a-InGaZnO4 (cooling rate 3 K/ps), Zn atom (neighbours O at 1.87, 1.89 and 1.97 Å; nearest metal Ga at 2.95 Å; 2.3 Å from the defect) at an O vacancy (charge +2; the missing O was bonded to 1 In, 1 Ga and 1 Zn; nearest metals Zn at 2.3 Å, Zn at 2.8 Å, Ga at 3.0 Å, Ga at 3.0 Å and In at 3.2 Å) | r2SCAN ΔSCF (remark: not checked against measurements; a learned potential made the glass; without the cell's charged background, about 0.2 eV higher per unit of positive charge) | ΔEB(Zn 2p) with respect to the pristine-film Zn average: 1.18 eV